Calculated properties

With r2SCAN meta-GGA, we obtain for AuPd3Sn6 (No. 166) a unit-cell parameter a of 4.416 Å, a cell length c of 39.43 Å, a density of 9.191 g/cm3, an average nearest-neighbor distance ⟨dNN⟩ of 2.764 Å and a closest atom–atom distance of 2.715 Å.
With BEEF-vdW, we obtain for a Ni-on-Pd substitution in Al2Cu2FeHf2Pd (No. 25) (1 out of 4) (remark: doubtful: it includes the strain energy of another functional's geometry) a ΔE_sub of 0.29 eV.